* low-density a-InGaZnO4 (ρ = 5.24 g/cm³), O atom (bonded to 2 In and 2 Zn at 1.96 to 2.21 Å), no defects, quench #2: DFT (r2SCAN) (remark: such values missed their lab check; a learned potential made the glass) electric quadrupole coupling constant C_Q of the O-17 nucleus -1.82 MHz, asymmetry parameter η of the electric field gradient tensor 0.85
* amorphous-phase In2O3, O atom (bonded to 4 In; 3.67 Å from the defect) at an O vacancy (charge +2; the missing O was bonded to 3 In; nearest metals In at 2.5 Å, In at 2.7 Å, In at 2.8 Å, In at 2.9 Å and In at 3.6 Å): DFT (r2SCAN) (remark: such values missed their lab check; a learned potential made the glass) electric quadrupole coupling constant C_Q of the O-17 nucleus 1.54 MHz, asymmetry parameter η of the electric field gradient tensor 0.35
* amorphous indium gallium zinc oxide with an atomic ratio of In:Ga:Zn = 4:2:3, O atom (neighbours Zn at 1.86 Å (which has 4 O), Zn at 1.88 Å (4 O), In at 2.05 Å (5 O); 2.45 Å from the defect) at interstitial H (charge -1; as H on metal; nearest metals In at 1.9 Å, In at 2.1 Å, In at 3.0 Å, Zn at 3.3 Å and Ga at 3.6 Å): HSE06 on r²SCAN geometries (remark: such values missed their lab check; a learned potential made the glass; usually not the lowest form at this charge) electric quadrupole coupling constant C_Q of the O-17 nucleus 5.36 MHz, asymmetry parameter η of the electric field gradient tensor 0.34